{"compound": "2H-WSe₂", "system": "W-site vanadium, in the growth that favours it most, with chemical potentials relative to the elements of -2.57 eV for V and -1.82 eV for W", "method": "r2SCAN+rVV10 with HSE06 band edges", "remark": "not checked against measurements", "formation energy (charge -1, Fermi level at VBM) [eV]": 0.67, "midgap formation energy [eV]": -0.08}
{"compound": "YAG (Y3Al5O12)", "space_group": "Ia-3d", "system": "Ni on Al's site, on the 16a site with 6 O neighbours at a mean 1.92 Å, in the growth that favours it most, with chemical potentials relative to the elements of -1.31 eV for Ni and -6.84 eV for Al", "method": "r2SCAN with HSE06 band edges", "remark": "not checked against measurements", "formation energy (charge +1, Fermi level at VBM) [eV]": -1.31, "formation energy (charge 0, Fermi level at VBM) [eV]": 0.77, "formation energy (charge -1, Fermi level at VBM) [eV]": 3.35, "midgap formation energy [eV]": 0.23}